Simulation summary

DFT (LDA) gives a sheet of CuScAsCl (space group R3m) (2 layers) a cleavage energy of 0.23 J/m².

PET-OMat-S (machine-learned potential) gives a neutral W-on-Mo antisite defect (W_Mo) (next to 5 S and 1 Se) in ordered W₀.₅Mo₀.₅SSe (space group Cm) (24-atom cell, from the pure elements) (remark: doubtful: it includes the strain energy of another functional's geometry) a formation enthalpy of 0.26 eV.